Calculated properties

Calculations on the gas-phase EI fragmentation pathway Ru(CO)₄(N₂) + e⁻ → [Ru(CO)₄]⁺ + N₂ + 2e⁻ with B2GP-PLYP-D3(BJ)//ωB97X-D3(BJ) (remark: not checked against measurements) yield a thermochemical threshold energy at 0 K of 8.15 eV.
With CCSD(T)//ωB97X-D3(BJ), we obtain for electron-impact dissociative attachment of MoOCl gas forming MoCl and O⁻ (remark: not checked against measurements; some of this molecule's thresholds have a large triples correction) a thermochemical threshold energy at 0 K of 4.97 eV.
Calculations on the gas-phase dissociative ionization e⁻ + BH(OEt) → BH⁺ + OEt + 2 e⁻ with ωB97M-V//ωB97X-D3(BJ) (remark: not checked against measurements; a structure keeps a stray imaginary mode) yield a thermochemical threshold energy at 0 K of 14.73 eV.
With B2GP-PLYP-D3(BJ)//ωB97X-D3(BJ), we obtain for the gas-phase dissociative electron attachment e⁻ + SiMe2(OiPr) → SiMe2⁻ + OiPr (remark: not checked against measurements) a thermochemical threshold energy at 0 K of 3.51 eV.
Calculations on the gas-phase ion-pair formation e⁻ + GaF3(OMe2) → GaF2(OMe2)⁺ + F⁻ + e⁻ with PBE0-D3(BJ)//ωB97X-D3(BJ) (remark: not checked against measurements) yield a thermochemical threshold energy at 0 K of 9.25 eV.
Calculations on the gas-phase dissociative electron attachment e⁻ + EtCOMe → CH3CH2C(O)CH2⁻ + H (parent molecule: 2-butanone) with r²SCAN-D4//ωB97X-D3(BJ) (remark: not checked against measurements) yield a thermochemical threshold energy at 0 K of 2.26 eV.
With PBE0-D3(BJ)//ωB97X-D3(BJ), we obtain for ion-pair production in the gas phase (e + OsOF₄ → OsOF₃⁺ + F⁻ + e) (remark: not checked against measurements) a thermochemical threshold energy at 0 K of 10.90 eV.
Calculations on electron-impact dissociative attachment of CH₂F gas forming CHF and H⁻ with PBE0-D3(BJ)//ωB97X-D3(BJ) (remark: not checked against measurements) yield a thermochemical threshold energy at 0 K of 3.66 eV.
Calculations on the gas-phase electron-impact dissociative ionization e + CFCl₂Br → CFCl₂⁺ + Br + 2e with ωB97M-V//ωB97X-D3(BJ) yield a thermochemical threshold energy at 0 K of 10.58 eV.
With r²SCAN-D4//ωB97X-D3(BJ), we obtain for the gas-phase dissociative ionization e⁻ + RuCp2 → RuCp + Cp⁺ + 2 e⁻ (remark: not checked against measurements) a thermochemical threshold energy at 0 K of 14.06 eV.
With ωB97M-V//ωB97X-D3(BJ), we obtain for the gas-phase DEA channel OAc + e⁻ → CO₂ + CH₃⁻ (parent molecule: the neutral radical of the acetato ligand) (remark: not checked against measurements) a thermochemical threshold energy at 0 K of -0.67 eV.
With CCSD(T)//ωB97X-D3(BJ), we obtain for H atom elimination from InH₃(AsH₃) upon gas-phase electron capture to leave the InH₂(AsH₃)⁻ anion (remark: not checked against measurements) a thermochemical threshold energy at 0 K of 1.73 eV.